{"compound": "Ni at the [11̄0]-tilt Σ11 (113) symmetric grain boundary in fcc Rh", "system": "substituted for Rh, areal solute concentration 1.19 atoms/nm²", "method": "PBEsol", "remark": "the functionals differ on the solute's moment", "magnetic moment of the Ni impurity [Bohr magnetons]": 0.00}